DFT results

compound  method  remark  bond dissociation energy at 0 K [eV]
cleavage of the CHFBr–H bond in gas-phase CH2FBr  ωB97M-V//ωB97X-D3(BJ)  not checked against measurements  4.22